DFT results

| Compound | System | Method | Remark | Mean optical permittivity |
|---|---|---|---|---|
| polar orthorhombic (Pca21) HfO2 with Yb on 6.25% of the cation sites and compensating vacancies on 1.56% of the O sites | stress-free, one quasi-random Hf30Yb2O63 cell | DFT-LDA | not checked against measurements | 5.09 |
| Sr-doped tetragonal (P42/nmc) ZrO2 with Sr on 3.12% of cation sites and compensating vacancies on 1.56% of O sites | epitaxial constraint: polar phase (001), biaxial strain -2%, orientation of lowest energy for this phase, 1 SQS, Zr31SrO63 | r2SCAN meta-GGA | not checked against measurements | 5.01 |
| O-deficient, Mg-doped monoclinic HfO2 (P21/c), 6.25% of cation sites holding Mg and 3.12% of O sites empty for charge neutrality | no applied stress, one SQS realization with cell contents Hf30Mg2O62 | DFT-LDA | not checked against measurements | 4.83 |
| tetragonal P42/nmc ZrO2 with Ge substituting 6.25% of the cations | epitaxial constraint: polar phase (111), biaxial strain -1%, orientation of lowest energy for this phase, 1 SQS, Zr30Ge2O64 | DFT-LDA | not checked against measurements | 5.52 |
| polar orthorhombic (Pca21) HfO2 with Al on 6.25% of the cation sites, Ce on 3.12% of the cation sites and compensating vacancies on 1.56% of the O sites | stress-free, one quasi-random Hf29Al2CeO63 cell | r2SCAN meta-GGA | not checked against measurements | 4.71 |
| Gd,Sc-codoped m-Hf0.5Zr0.5O2 (P21/c), 3.12% Gd and 3.12% Sc per cation site, compensating V_O on 1.56% of O sites | no applied stress, one SQS realization with cell contents Hf15Zr15GdScO63 | DFT-LDA | not checked against measurements | 5.08 |
| orthorhombic Pca2_1 ZrO2 with La and Si on 12.5% and 6.25% of the cation sites and compensating V_O on 3.12% of the O sites | no applied stress, one SQS realization with cell contents Zr26La4Si2O62 | DFT-LDA | not checked against measurements; the polar phase is strongly distorted | 5.18 |
| monoclinic Hf0.5Zr0.5O2, space group P21/c, with Lu on 12.5% and Nb on 12.5% of cation sites | no applied stress, one SQS realization with cell contents Hf12Zr12Lu4Nb4O64 | r2SCAN meta-GGA | not checked against measurements | 4.84 |
| Mg-doped polar orthorhombic Hf0.5Zr0.5O2 (Pca2₁) with Mg on 3.12% of cation sites and charge-compensating vacancies on 1.56% of O sites | no applied stress, one SQS realization with cell contents Zr16Hf15MgO63 | DFT-LDA | not checked against measurements | 5.25 |
| polar Pca2₁ phase of HfO2 with 6.25 cat.% Te | no applied stress, one SQS realization with cell contents Hf30Te2O64 | r²SCAN+rVV10 | not checked against measurements | 4.87 |
| Al,Ce-codoped m-Hf0.5Zr0.5O2 (P21/c), 6.25% Al and 3.12% Ce per cation site, compensating V_O on 1.56% of O sites | no applied stress, one SQS realization with cell contents Zr15Hf14Al2CeO63 | DFT (PBEsol) | not checked against measurements | 5.13 |
| O-deficient t-ZrO2 (P42/nmc) with 3.12% of O sites vacant and uncompensated | epitaxially matched to polar-phase (001) at +2% in-plane biaxial strain, oriented to minimize its own energy, Zr32O62 cell | r²SCAN+rVV10 | not checked against measurements; the cell is held, and may deform if free; the atoms moved further after the cell was relaxed, which leaves some stress | 5.45 |